Simulation summary

baddeleyite (ZrO2), H_i-Ta_Zr pair, charge +1, spin 1/2, about C1 symmetry, nucleus: Zr with 7 O at 2.05 to 2.25 Å, 3.4 Å from the atom with the most spin | PBEsol on HSE06 geometries (remark: hardly checked against measurements for such a metal; this charge is never the stable one; the isotropic part lacks core polarization) | axial ⁹¹Zr hyperfine coupling b (A∥ = a + 2b) 0.17 MHz